* α-quartz SiO2(10-10) surface with 7.6 vicinal Si-OH groups per nm², etch step (*O)3SiF + HF(g) → (*O)2SiF2 + *OH (HF breaking the Si-O back bond), 1.31 nm² cell: r²SCAN+rVV10 dipole change Δμ per cell along the outward surface normal (adsorbed-product state minus starting surface) -0.16 e Å
* the gas-phase ligand exchange GeH2(CH2CH3)2 + Zn(C2H5)2 → GeH(CH2CH3)3 + ZnH(C2H5): r²SCAN-D4//ωB97X-D3(BJ) (remark: not checked against measurements) ΔH_rxn at 298 K -12.2 kJ mol⁻¹